[B2GP-PLYP-D3(BJ)//ωB97X-D3(BJ)] gaseous HfCl2(NH3), name: amminedichlorohafnium (remark: not checked against measurements): adiabatic electron affinity (anion is a weakly bound complex of fragments) = 0.70 eV, E(neutral) − E(anion) at the optimised anion geometry (weakly bound fragments) = 1.64 eV
[LC-ωPBE-D3(BJ)/SMD//B3LYP-D4] the aqueous oxidation of the Si-H bond of Si-H on the dimer of a nine-atom cage cut from Si(100) and capped with H (a cluster model of silicon) by H2O2 with F⁻, 3 further explicit waters, etchant at 1 mol/L, its parts already together, multistep oxidation (remark: this method missed its lab check): activation free energy at 25 °C (largest rise from the reactants or any earlier minimum) = 154.8 kJ/mol, log10 of the per-bond transition state theory rate in s⁻¹ at 25 °C with 1 M preformed etchant complex = -14.3
[PBEsol ΔSCF on r2SCAN geometries] TiN(111)/HfO2(001)/TiN(111) heterostructure with HfO2 in the monoclinic phase, Hf atom (bonded to 5 O at 2.05 to 2.22 Å; 2.1 Å from the defect's centre; 2.8 Å into the monoclinic HfO2(001) from the electrode's outer plane) at an O vacancy (4.5 Å into the monoclinic HfO2(001) from the electrode's outer plane) in a stack (remark: atoms' shifts narrowly missed their lab check; one small model of the interface; without the defect, a final state screened by an electron from the metal, up to 1 eV under the poorly screened one; a final state screened by an electron from the metal, up to 1 eV under the poorly screened one; the frozen core made Hf's shifts 21% too large in test molecules): EB(Hf 4f, with defect) − EB(Hf 4f, same atom without defect) = -0.36 eV, contribution of initial-state effects to the hafnium 4f XPS shift compared with the same atom without the defect = -0.21 eV, final-state contribution to the Hf 4f core-level shift relative to the same atom without the defect = -0.15 eV
[r2SCAN] amorphous In-Ga-Zn-O (In:Ga:Zn = 3:2:1), O atom (bonded to 3 In and 1 Zn; 3.88 Å from the defect) at an O vacancy (charge +2; the missing O was bonded to 1 In, 2 Ga and 1 Zn; nearest metals Zn at 2.4 Å, Ga at 2.5 Å, In at 2.8 Å, Ga at 2.9 Å and Ga at 3.5 Å) (remark: not checked against measurements; a learned potential made the glass; without the cell's charged background, about 0.2 eV higher per unit of positive charge; with the core hole its sign may differ): O 1s binding energy shift in the initial-state approximation, relative to the O mean in the pristine film = 0.20 eV, initial-state contribution to the O 1s binding energy shift, referenced to the same atom with no defect present = -0.05 eV